| Crystal | Symmetry | System | Method | Remark | Mean electron effective mass [m_e] | lab value |
|---|---|---|---|---|---|---|
| MgZn2S2Se | P3m1 | - | revPBE | - | 0.17 | - |
| GeSc2Se2Te2 | I-4m2 | - | r²SCAN | - | 0.38 | - |
| Pb2ZrTiO6 | P4/mmm | - | GGA-PBEsol | - | 0.27 | - |
| cubic SrTiO3 | Pm-3m | - | mBJ | - | 0.75 | electron mass 1.3 m_e (density-of-states, degenerate n-type, Schottky barrier tunnelling) |
| Ge2ZrTiO6 | Pmm2 | - | GGA-PBEsol | - | 0.44 | - |
| ordered Al0.5Ga1.5O3 | R3 | - | PBE+D3 | - | 0.27 | - |
| Y3Sc2BN6 | P3m1 | - | r²SCAN | - | 0.28 | - |
| ordered Mg0.5Zn0.5Cl2 | C2/m | biaxially strained by +1.6% in the (100) plane | LDA | - | 0.42 | - |
| GaInAlN3 | C2/m | - | GGA-PBEsol | doubtful | 0.30 | - |
| MgCd3Zn2S6 | P3m1 | - | GGA-PBEsol | - | 0.15 | - |
| KBe2BO3F2 | R32 | - | GGA-PBEsol | - | 0.58 | - |
| ScAlO3 | R32 | R32 order with 88% unlike pairs | GGA-PBE | - | 1.14 | - |